Calculated properties

Task: estimate the HSE06 ΔSCF on r2SCAN+rVV10 geometries result for a C atom (in C6H19N3OTa; bonded to 3 H and N; one of 6 alike) of the adsorbed product of the step O-Ta(NMe2)4* + H2O → O-Ta(NMe2)3(OH)* + HNMe2 (earlier: Ta(NMe2)5 binds at O-H and loses NMe2 as HNMe2) on silanol-terminated SiO₂ (α-cristobalite, (101) face) with 4.9 single ≡Si–OH sites per nm² (coverage 0.61 per nm²) (remark: not checked against measurements; the product may have lower forms).
Answer: core-level C 1s binding-energy shift (relative to C bonded to 3 H and N in gaseous Ta(NMe2)5) 0.62 eV

Task: estimate the PBEsol ΔSCF on r2SCAN+rVV10 geometries result for a C atom (bonded to 3 H and Zn, and to Zn of the surface) of intact adsorbed ZnMe2 on pristine surface of amorphous InGaZnO₄ (coverage 0.86 per nm²) (remark: not checked against measurements; one small patch, and a learned potential made the glass; at best metastable, as a reacted form is lower).
Answer: core-level C 1s binding-energy shift (relative to C bonded to 3 H and Zn in gaseous ZnMe2) 0.56 eV

Q: What does PBEsol ΔSCF on HSE06 geometries give for a C atom (bonded to 1 H at 1.10 Å and 3 Si at 1.92 to 2.15 Å; 2.2 Å from the defect's centre; 0.9 Å into the amorphous SiO2 from the interface at the Si face (0001) of 4H-SiC) at an O vacancy (charge +2; 2.0 Å into the amorphous SiO2 from the interface at the Si face (0001) of 4H-SiC) in a stack of nitrided SiO2 on the polar faces of 4H-SiC (remark: atoms' shifts narrowly missed their lab check; one small model of the interface; atoms move off their sites)?
A: The ΔEB(C 1s) relative to the same atom in the defect-free system is 0.85 eV, the C 1s ΔBE, initial-state part (with defect minus without, same atom) is 0.78 eV and the contribution of final-state screening to the carbon 1s XPS shift compared with the same atom without the defect is 0.07 eV.

Q: What does HSE06 ΔSCF on r2SCAN+rVV10 geometries give for a C atom (in CH2O2; bonded to H and 2 O, and to Si of the surface) of reacted HCOOH (inserted into a surface Si-Si bond) on Si(100)-2×1 surface saturated with H–Si–Si–OH dimers, all oriented the same way within a row (coverage 0.85 per nm²) (remark: not checked against measurements; other products may be lower)?
A: The C 1s core-level shift relative to C bonded to H and 2 O in gas-phase HCOOH is -4.21 eV.

Task: estimate the RPBE ΔSCF on r2SCAN+rVV10 geometries result for a C atom (bonded to 3 H and Si; one of 3 alike) of intact adsorbed SiMe3(OEt) on adsorbate-free Mo(110) (coverage 0.89 per nm²) (remark: not checked against measurements; the hole is probably overscreened in this small cell; a charge-transfer final state, so the main line may lie higher).
Answer: core-level C 1s binding-energy shift (relative to C bonded to 3 H and Si in gaseous SiMe3(OEt), after adding the adsorbate-free surface's work function) 0.06 eV

Q: What does PBEsol ΔSCF on r2SCAN+rVV10 geometries give for a C atom (in C5H9N2, which has no bond to the surface; bonded to 3 H and N; one of 2 alike) of reacted 1,3-dimethylimidazol-2-ylidene (turned into C5H9N2 (with H from the slab, with no bond to the surface)) on hydrogen-passivated Si₀.₅Ge₀.₅(100)-2×1 surface (one H on each dimer atom) (coverage 0.82 per nm²) (remark: not checked against measurements; one random arrangement of the alloy; other products may be lower)?
A: The core-level C 1s binding-energy shift (relative to C bonded to 3 H and N in gaseous IMe) is -0.76 eV.

Q: What does HSE06 ΔSCF on r2SCAN+rVV10 geometries give for a C atom (bonded to 2 C and N) of intact adsorbed aniline on bare, unpassivated (101̄0) AlN (coverage 1.08 per nm²) (remark: not checked against measurements; less sure, as electrons probably drifted into a level that the hole pulls down)?
A: The C 1s core-level shift relative to C bonded to N and 2 C in gas-phase aniline is 0.25 eV.

Task: estimate the r2SCAN ΔSCF on r2SCAN+rVV10 geometries result for a C atom (in C5HF6O2; bonded to H and 2 C) of reacted hexafluoroacetylacetone (enol) (split into C5HF6O2 (on Ti) and H (on O)) on clean anatase TiO₂(101) (coverage 0.86 per nm²) (remark: not checked against measurements; other products may be lower).
Answer: C 1s binding energy shift vs. C bound to H and 2 C in gaseous hexafluoroacetylacetone -1.53 eV, initial-state part of the C 1s shift (relative to C bonded to H and 2 C in gaseous Hhfac) -0.10 eV and final-state (screening) part of the C 1s shift (relative to C bonded to H and 2 C in gaseous Hhfac) -1.43 eV

Task: estimate the PBEsol ΔSCF on r2SCAN+rVV10 geometries result for a C atom (in C2H6N; bonded to 3 H and N; C-N 1.46 Å) of the adsorbed product of the step SiMe3(NMe2) → SiMe3* + NMe2* on (0001) face of ruthenium with 25% of its hcp hollows filled by oxygen in a 2×2 superstructure (coverage 0.99 per nm²) (remark: not checked against measurements; the product may have lower forms).
Answer: shift in carbon 1s binding energy, after adding the work function of the surface without adsorbate, from that of C bonded to 3 H and one N in N,N-dimethyltrimethylsilylamine vapour -0.56 eV

Task: estimate the r2SCAN ΔSCF on r2SCAN+rVV10 geometries result for a C atom (in CH3Cl2Si; bonded to 3 H and Si) of reacted SiMeCl3 (split into CH3Cl2Si (on Cu) and Cl (on Cu)) on adsorbate-free Cu(111) (coverage 1.14 per nm²) (remark: not checked against measurements; other products may be lower).
Answer: core-level C 1s binding-energy shift (relative to C bonded to 3 H and Si in gaseous SiMeCl3, after adding the adsorbate-free surface's work function) -2.20 eV, initial-state part of the C 1s shift (relative to C bonded to 3 H and Si in gaseous SiMeCl3, after adding the adsorbate-free surface's work function) -0.14 eV and final-state (screening) part of the C 1s shift (relative to C bonded to 3 H and Si in gaseous SiMeCl3, after adding the adsorbate-free surface's work function) -2.06 eV

Task: estimate the PBEsol ΔSCF on r2SCAN+rVV10 geometries result for a C atom (bonded to H and 2 C, and to Ni of the surface; one of 4 alike) of intact adsorbed CpH on bare, unpassivated (110) NiAl (coverage 1.08 per nm²) (remark: not checked against measurements).
Answer: core-level C 1s binding-energy shift (relative to C bonded to H and 2 C in gaseous CpH, 1.35 and 1.49 Å from its heavy neighbours, after adding the adsorbate-free surface's work function) -0.98 eV

Task: estimate the PBEsol ΔSCF on r2SCAN+rVV10 geometries result for a C atom (in C8H10O2Ru; bonded to 3 C and Ru; one of 2 alike) of the adsorbed product of the step Ru(dmbd)(CO)3 → Ru(dmbd)(CO)2* + CO* (dmbd = 2,3-dimethylbutadiene) on bare Pt(111) (coverage 0.94 per nm²) (remark: not checked against measurements; the program warned about the relaxation's electronic state; the product may have lower forms; a charge-transfer final state, so the main line may lie higher).
Answer: core-level C 1s binding-energy shift (relative to C bonded to 3 C and Ru in gaseous Ru(dmbd)(CO)3, after adding the adsorbate-free surface's work function) -0.65 eV

Q: What does PBEsol ΔSCF on r2SCAN+rVV10 geometries give for a C atom (in C6H5S; bonded to H and 2 C, and to W of the surface; C-C 1.44 Å, C-surface W 2.53 Å; one of 2 alike) of reacted PhSH (split into C6H5S (on W) and H (on W)) on adsorbate-free W(110) (coverage 0.88 per nm²) (remark: not checked against measurements; other products may be lower)?
A: The core-level C 1s binding-energy shift (relative to C bonded to H and 2 C in gaseous PhSH, 1.39 and 1.40 Å from its heavy neighbours, after adding the adsorbate-free surface's work function) is -0.58 eV.

Task: estimate the PBEsol ΔSCF on r2SCAN+rVV10 geometries result for a C atom (in C5H5Ru; bonded to H, 2 C and Ru; one of 5 alike) of the adsorbed product of the step RuCp2 → Ru(C5H5)* + C5H5* on bare, unpassivated (100) TiN (coverage 0.86 per nm²) (remark: not checked against measurements; the product may have lower forms).
Answer: binding-energy shift ΔEB of the C 1s level from that of C bound to H, 2 C and Ru in gaseous Cp2Ru after addition of the adsorbate-free surface's work function φ -2.49 eV

Q: What does HSE06 ΔSCF on r2SCAN+rVV10 geometries give for a C atom (bonded to 3 H and Si; one of 2 alike) of intact adsorbed SiMe2(NMe2)2 on hydroxylated (1̄11) surface of monoclinic HfO₂ with 2.3 terminal and 2.3 bridging OH groups per nm² (coverage 0.76 per nm²) (remark: not checked against measurements)?
A: The change in C 1s binding energy from that of C bonded to one Si and 3 H in bis(dimethylamino)dimethylsilane vapour is -0.13 eV.

Q: What does HSE06 ΔSCF on r2SCAN geometries give for a substitutional C impurity at the O site next to the O vacancy in HfZrO₄ in #7 (polar orthorhombic phase, Hf and Zr in alternate (001) planes, charge 0, on the O site with 2 Zr at 2.03 to 2.16 Å and 1 Hf at 2.13 Å and the O site with 2 Zr at 2.04 to 2.16 Å and 1 Hf at 2.13 Å, atom: C with 2 Zr at 2.11 to 2.18 Å, 2 Hf at 2.20 to 2.32 Å and 2 O at 2.63 to 2.67 Å, part of the defect) (remark: such values missed their lab check)?
A: The C 1s binding energy minus that of carbon substituting for oxygen in charge state -2 is 1.20 eV.

Task: estimate the RPBE ΔSCF on r2SCAN+rVV10 geometries result for a C atom (bonded to 3 H and C; one of 2 alike) of intact adsorbed iPrOH on bare, unpassivated (110) RuAl (coverage 1.00 per nm²) (remark: not checked against measurements).
Answer: core-level C 1s binding-energy shift (relative to C bonded to 3 H and C in gaseous iPrOH, after adding the adsorbate-free surface's work function) -1.15 eV

Task: estimate the RPBE ΔSCF on r2SCAN+rVV10 geometries result for a C atom (bonded to 3 H and C; 1.8 Å above the adsorbate-free surface's top heavy atom) of intact adsorbed C2H6 on 0.25 ML O(fcc)/Ir(111)-(2×2) (coverage 0.98 per nm²) (remark: not checked against measurements).
Answer: work-function-corrected C 1s BE shift (adsorbate-free surface Φ added) relative to C bonded to 3 H and C in gas-phase C₂H₆ -1.68 eV

Task: estimate the r2SCAN ΔSCF on r2SCAN+rVV10 geometries result for a C atom (in C2F3O; bonded to 3 F and C) of reacted CF3COOH (split into OH (on Co and Si) and C2F3O (on Co and Si)) on clean CoSi₂(111) surface with Si–Co–Si trilayer termination (coverage 0.91 per nm²) (remark: not checked against measurements; other products may be lower).
Answer: work-function-corrected C 1s BE shift (adsorbate-free surface Φ added) relative to C bonded to 3 F and C in gas-phase CF₃COOH -2.58 eV, ΔBE_initial(C 1s) vs C bonded to 3 F and C in gas-phase CF₃COOH (adsorbate-free surface WF added) 0.09 eV and screening contribution to the C 1s binding energy shift with respect to C bound to 3 F and C in gaseous CF₃COOH (adsorbate-free surface work function added) -2.67 eV

Task: estimate the HSE06 ΔSCF on r2SCAN+rVV10 geometries result for a C atom (bonded to 2 H, N and C; one of 4 alike) of intact adsorbed Hf(NEtMe)4 on bare (0001) surface of α-Al₂O₃ (coverage 0.73 per nm²) (remark: not checked against measurements).
Answer: shift in C 1s core binding energy relative to carbon attached to 2 H, N and another C in Hf(NMeEt)4 gas -0.31 eV

Q: What does r2SCAN ΔSCF on r2SCAN+rVV10 geometries give for a C atom (bonded to 3 H and Al, and to Rh of the surface) of intact adsorbed AlMeCl2 on adsorbate-free Rh(111) (coverage 1.01 per nm²) (remark: not checked against measurements)?
A: The core-level C 1s binding-energy shift (relative to C bonded to 3 H and Al in gaseous AlMeCl2, after adding the adsorbate-free surface's work function) is -1.67 eV, the initial-state part of the C 1s shift (relative to C bonded to 3 H and Al in gaseous AlMeCl2, after adding the adsorbate-free surface's work function) is 1.38 eV and the final-state (screening) part of the C 1s shift (relative to C bonded to 3 H and Al in gaseous AlMeCl2, after adding the adsorbate-free surface's work function) is -3.05 eV.

Q: What does r2SCAN ΔSCF on r2SCAN+rVV10 geometries give for a C atom (in C6H18N3Zr; bonded to 3 H and N; C-N 1.47 Å; one of 5 alike) of reacted Zr(NMe2)4 (split into C6H18N3Zr (on O and Zr) and C2H6N (on Zr)) on bare monoclinic ZrO2(-111) (coverage 0.75 per nm²) (remark: not checked against measurements; other products may be lower)?
A: The C 1s CLS (reference: C coordinated to 3 H and 1 N in a free Zr(NMe2)4 molecule) is -0.25 eV, the initial-state contribution to the C 1s core-level shift relative to C bonded to 3 H and N in gas-phase Zr(NMe2)4 is 0.88 eV and the final-state (screening) part of the C 1s shift (relative to C bonded to 3 H and N in gaseous Zr(NMe2)4) is -1.13 eV.

Task: estimate the HSE06 ΔSCF on r2SCAN+rVV10 geometries result for a C atom (bonded to 3 H and O; one of 4 alike) of intact adsorbed Hf(OMe)4 on β-Si3N4(0001) with 6.0 NH2 and 6.0 NH per nm² (coverage 0.67 per nm²) (remark: not checked against measurements).
Answer: C 1s binding energy shift relative to C bonded to 3 H and O in gas-phase Hf(OMe)4 -1.58 eV

Task: estimate the r2SCAN ΔSCF result for a C-on-Si antisite defect next to O at an interstitial site in 4H-SiC (4H polytype, charge 0, on the Si site with 4 C at 1.88 to 1.89 Å and the C site with 4 Si at 1.88 to 1.90 Å, atom: C with 4 C at 1.56 to 1.70 Å, part of the defect) (remark: such values missed their lab check).
Answer: C 1s binding energy minus its site-averaged value in the defect-free lattice 3.12 eV, C 1s initial-state CLS vs. site-averaged C in the defect-free host 3.19 eV and screening contribution to the C 1s binding-energy shift vs. the carbon site average in the pristine crystal -0.07 eV

Task: estimate the RPBE ΔSCF on r2SCAN+rVV10 geometries result for a C atom (bonded to H and 2 C) of intact adsorbed acetylacetone (enol) on bare Al(111) (coverage 0.91 per nm²) (remark: not checked against measurements).
Answer: core-level C 1s binding-energy shift (relative to C bonded to H and 2 C in gaseous Hacac, after adding the adsorbate-free surface's work function) -2.01 eV